Computed values

We ran r2SCAN meta-GGA on neutral V_Pt (next to 8 Pt and 4 Rh) in tetragonal Pt5Rh3 in I4/mmm (32-atom supercell) and found that its density of states within about 0.4 eV of the Fermi level is 1.489 states/eV per atom. When Nb_Ti in monoclinic TiPdSi2 in P2_1/m (25% Nb doping) is calculated with DFT (PBE) (remark: doubtful: the average over energy may be far from the value at the Fermi level itself, and can even change the other way), the density of states within about 0.4 eV of the Fermi level is 0.399 states/eV per atom. We ran DFT (PBEsol) on triclinic Ta2NbW3C5 in P1 and found that its density of states within about 0.4 eV of the Fermi level is 0.386 states/eV per atom and its energy of mixing from Nb3W3C5 and Ta3W3C5 in the Cm structure is -2.086 meV/atom. When O_N in trigonal TaNbCN in P3m1 (doped with 11.1% oxygen and biaxially strained by -0.5% in the (0001) plane) is calculated with PBE+rVV10L, the density of states within about 0.4 eV of the Fermi level is 0.382 states/eV per atom. When a neutral Co vacancy (site 1 of 2) in Co3NiSi8 in I4/mmm (24-atom cell) is calculated with DFT (PBE), the density of states within about 0.4 eV of the Fermi level is 0.246 states/eV per atom. When W2Co2BAs in Pmn21 is calculated with DFT-LDA, the density of states within about 0.4 eV of the Fermi level is 0.667 states/eV per atom. When L12 Cu3Au in Pm-3m is calculated with vdW-DF-cx, the density of states within about 0.4 eV of the Fermi level is 0.294 states/eV per atom. We ran r2SCAN+SOC on trigonal SnGe in P-3m1 and found that its density of states within about 0.4 eV of the Fermi level is 0.181 states/eV per atom.